First-principles data

| Crystal | Symmetry | Case | Functional | Remark | Result | observed |
|---|---|---|---|---|---|---|
| CdHg2In3Sb3Se3 | Cm | - | PBEsol | - | shear modulus (Hill average) 17.39 GPa; Young's modulus (Hill average) 46.13 GPa; Poisson's ratio (Hill average) 0.327; longitudinal speed of sound in a polycrystal 3.256 km/s; transverse speed of sound in a polycrystal 1.653 km/s; elastic Debye temperature 174.2 K | - |
| NaLi₂BrI₂ | #139 | under 2 GPa pressure | r2SCAN | - | lattice constant a 4.117 Å; lattice constant c 17.72 Å; density 4.098 g/cm³; mean distance to the nearest neighbour 2.843 Å; shortest distance from I to its first shell of neighbours 2.921 Å; longest distance from I to its first shell of neighbours 3.084 Å | - |
| FeRh₂In | #123 | under 12 GPa pressure | vdW-DF2 | - | density of states within about 0.2 eV of the Fermi level 0.764 states/eV per atom; mean Fermi velocity 2.509 10⁵ m/s; spin polarisation near the Fermi level -68.16 %; largest spin moment on one atom 3.172 μB | - |
| LaAgTe | #129 | - | r2SCAN | without LO-TO splitting | top optical phonon 139 cm⁻¹ | - |
| rock-salt GaTe | Fm-3m | +6.75% shear strain between [001] and [110] | HISS | - | theoretical band gap 0.0 eV | unstrained GaTe (C2/m): band gap = 1.8 eV (0 K) |
| Pd₃Cu | #221 | - | PBEsol+SOC | - | volume 14 Å³ per atom | - |
| discandium carbide | #166 | in the Y₂C lattice | MS0 | - | theoretical band gap 0.0 eV | - |
| Ti3Ni2Au3 | P-62m | - | PBEsol | - | energy of formation -0.5 eV per atom | - |
| Sc2Ru3Ni | R-3m | - | LDA | - | density of states within about 0.2 eV of the Fermi level 0.672 states/eV per atom | - |
| MgSc₂O | #166 | - | r2SCAN | - | density of states within about 0.2 eV of the Fermi level 0.599 states/eV per atom; mean Fermi velocity 2.925 10⁵ m/s; Drude plasma energy (mean over directions) 3.070 eV; Drude plasma energy (in the basal plane) 3.266 eV; Drude plasma energy (along c) 2.634 eV; resistivity times mean free path, ρλ (mean over directions) 17.66 10⁻¹⁶ Ω m² | - |
| V6WMo | Amm2 | - | MACE-MPA-0 (machine-learned potential) | - | energy of formation -0.1 eV per atom | - |
| Sr₂Pt₂Sn | #71 | - | r2SCAN | - | theoretical band gap 0.0 eV | - |
| NbPd₆Ga | #123 | - | PBEsol | - | elastic constant C33 285.4 GPa; elastic constant C44 107.1 GPa; Poisson's ratio (Hill average) 0.308; longitudinal speed of sound in a polycrystal 5.350 km/s; transverse speed of sound in a polycrystal 2.816 km/s; elastic Debye temperature 382.9 K | - |
| In₃Li | #221 | - | PET-OMAD-S (machine-learned potential) | - | energy of formation -0.2 eV per atom | - |
| MgVO₃ | #63 | -0.8% biaxial strain parallel to (100) | revTPSS | - | largest spin moment on one atom 0.971 μB | - |
| Ru4Al3Ge | P4/mmm | - | RPA@PBEsol | doubtful: it includes the strain energy of another functional's geometry | energy of formation -0.5 eV per atom | - |
| CsCl-type CoGa | - | uniaxial strain ∥ [001]: +2% | SG4 | without LO-TO splitting | top optical phonon 250 cm⁻¹ | - |
| sodium iodate | #160 | - | r2SCAN | doubtful: two programs disagree under PBEsol | lattice constant c 8.576 Å | - |
| PbMg₂SeTe₂ | #8 | - | PBEsol | - | mean electron mass 0.56 electron masses | - |
| YAgCuIn | #216 | in the ScAgCuIn lattice | OFR2 | - | density of states within about 0.2 eV of the Fermi level 0.311 states/eV per atom; mean Fermi velocity 7.369 10⁵ m/s | - |
| AgAuCd₂Ga₂Te₆ | #1 | - | MACE-MPA-0 (machine-learned potential) | - | volume 33 Å³ per atom | - |
| TiP₂O₆F₂ | #164 | -0.75% biaxial strain parallel to (0001) | HSE06+D3 | - | theoretical band gap 4.2 eV | - |
| Zn3AsBrCl2 | Pm | - | r2SCAN | - | mean electron mass 0.25 electron masses | - |
| Ta₄NiCo | #97 | - | SevenNet-l3i5 (machine-learned potential) | without LO-TO splitting | top optical phonon 278 cm⁻¹ | - |
| Cd₄ZnS₅ | #160 | - | SevenNet-l3i5+D3(BJ) (machine-learned potential) | - | shear modulus (Hill average) 14.15 GPa; Young's modulus (Hill average) 39.43 GPa; elastic constant C11 82.83 GPa; elastic constant C12 50.45 GPa; elastic constant C13 47.38 GPa; elastic constant C33 101.8 GPa | - |
| Cu₂HgSnSe₂Te₂ | #42 | - | SevenNet-0 (machine-learned potential) | - | lowest optical phonon at the zone centre (negative if imaginary) 30.95 cm⁻¹ | - |
| BaCaAs₂ | #187 | - | LAK | doubtful: it includes the strain energy of another functional's geometry | energy of formation -1.2 eV per atom | - |
| ZnSi₃ | #187 | - | SCAN | - | density of states within about 0.2 eV of the Fermi level 0.358 states/eV per atom; mean Fermi velocity 12.11 10⁵ m/s | - |
| B₆AlP₅As₂ | #160 | - | PBEsol | - | energy of formation -0.2 eV per atom | - |
| copper sesquioxide | #43 | - | PBEsol | - | lowest optical phonon at the zone centre (negative if imaginary) 144.8 cm⁻¹; mean lattice thermal conductivity at 300 K 21.78 W/(m K); mean lattice thermal conductivity at 300 K with a single isotope of each element 22.25 W/(m K) | - |
| Mn₂AlGe | #107 | uniaxial strain ∥ [110]: +2% | HSE06 | without LO-TO splitting | top optical phonon 470 cm⁻¹ | - |
| LaPdMnGe₂ | #119 | under 5 GPa pressure | PBEsol+SOC | - | net moment 0.7 μB per atom | - |